Calculated properties

r²SCAN+rVV10 run on Q³ α-cristobalite SiO2(101) surface (4.9 SiOH nm⁻²), band of the bend of CH bonded to two C and Hf (mixed with the C-C stretch of CH bonded to two C and Hf; the highest in wavenumber of 6 such; 4 modes per cell) at the reacting site after the step O-H* + HfCp2Me2 → O-Hf(C5H5)2Me* + CH4, 1.6 nm² cell (remark: not checked against measurements; the product may have lower forms) finished: infrared band strength per cell for out-of-plane polarisation = 3.2 km/mol